Simulation summary

ScTiB4 (P6/mmm) | PET-MAD-S 1.6 (machine-learned potential) | shear modulus (VRH average) 202.7 GPa | Hill-averaged Young's modulus 446.8 GPa | c11 488.9 GPa | c12 30.24 GPa | c13 67.03 GPa | c33 382.9 GPa
BaTiAs2O8 (P-3) | MACE-MPA-0+D3(BJ) (machine-learned potential) (remark: without LO-TO splitting) | ω_max(Γ) 892 cm-1